First-principles data

| formula | space group | case | method | remark | result |
|---|---|---|---|---|---|
| Mg4Mn5Te3O18 | P-1 | - | HSE06 hybrid DFT | - | theoretical electronic band gap 3.0 eV |
| CeMnSi | P4/nmm | (001) surface | r2SCAN meta-GGA | - | work function 2.4 eV |
| Mg2Zr5O12 | P-1 | - | r2SCAN meta-GGA | - | volume per atom 12 A^3/atom |
| Ge7MoO32Zr8 | I-4 | - | r2SCAN meta-GGA | - | volume per atom 11 A^3/atom |
| chalcopyrite As2BeSn | - | - | HSE06 hybrid DFT | - | theoretical electronic band gap 1.2 eV |
| PrMo2Si2C | P4/mmm | - | r2SCAN meta-GGA | - | density 6.86 g/cm3; formation energy ΔE_cp relative to the most competing phases 0 meV/atom; DOS at E_F 0.46 per eV per atom |
| SrIn2O4 | Pnma | Hf on Sr's site | a hydrogen-like model (on r²SCAN's band mass) | a hydrogen-like estimate | HSE06 donor charge transition level below the conduction band minimum 0.02 eV |
| nickel metasilicate | C2/c | (110) face | r²SCAN+U | - | NH3 adsorption energy (ΔE_ads) at a cationic metal or metalloid center -1.25 eV |
| BBa3O3Sb | P63/mmc | - | HSE06 hybrid DFT | - | theoretical E_g^dir 2.44 eV; theoretical band-gap energy (incl. SOC) 2.32 eV |
| La3P4Rh4 | Immm | (114) face | r2SCAN meta-GGA | - | work function 3.4 eV |
| Ag8In8PSe8Te7 | C2 | - | HSEsol | - | theoretical electronic band gap 0.0 eV |
| F48InTi7Zn8 | R-3 | (01-12) face | r2SCAN meta-GGA | - | surface formation energy 0.3 J/m² |